Computed values

## intermetallic PtNi$_{7}$ (P-6m2, hexagonal)
PBEsol results
D(E) averaged from about 0.2 eV below to about 0.2 eV above E$_{F}$: 1.901 states/eV per atom
degree of spin polarisation around E$_{F}$: -79.66 %
largest on-site spin moment: 0.702 μ_B
MAE (positive for easy axis): -0.037 meV/atom
MAE density (easy axis if positive): -0.537 MJ/m³
orbital moment m$_{orb}$ of the most strongly magnetic element: 0.038 μ_B

## intermetallic TaPt$_{2}$Ni (Pmmn, orthorhombic)
r2SCAN results
D(E) averaged from about 0.2 eV below to about 0.2 eV above E$_{F}$: 0.501 states/eV per atom
Hill-averaged shear modulus G$_{H}$: 99.86 GPa
polycrystalline Young's modulus (Hill): 266.8 GPa
VRH Poisson's ratio: 0.336
longitudinal sound velocity v$_{l}$ (polycrystalline): 4.729 km s⁻¹
polycrystalline shear wave velocity: 2.351 km s⁻¹

## molybdenum tin silicide Mo$_{6}$SnSi (P4/mmm, tetragonal)
BLYP results
D(E) averaged from about 0.2 eV below to about 0.2 eV above E$_{F}$: 0.853 states/eV per atom

## zirconium nickel silicide ZrNi$_{2}$Si$_{2}$ (I4/mmm, tetragonal)
HSE06 results
D(E) averaged from about 0.2 eV below to about 0.2 eV above E$_{F}$: 0.371 states/eV per atom

## hexagonal ZrO, pressure: 5 GPa
TPSS results
D(E) averaged from about 0.2 eV below to about 0.2 eV above E$_{F}$: 0.037 states/eV per atom

## intermetallic AgPdSn (F-43m, cubic), using the AgAuSn cell parameters
M06-SX results
D(E) averaged from about 0.2 eV below to about 0.2 eV above E$_{F}$: 0.372 states/eV per atom
mean Fermi velocity ⟨v$_{F}$⟩: 12.07 10⁵ m/s

## V6CSb (R-3)
PBEsol results
D(E) averaged from about 0.2 eV below to about 0.2 eV above E$_{F}$: 0.927 states/eV per atom

## intermetallic Ta$_{2}$W$_{3}$Ti$_{2}$ (R-3m, rhombohedral), using the Ta$_{2}$W$_{3}$Mo$_{2}$ cell parameters
HSEsol+SOC results
D(E) averaged from about 0.2 eV below to about 0.2 eV above E$_{F}$: 0.904 states/eV per atom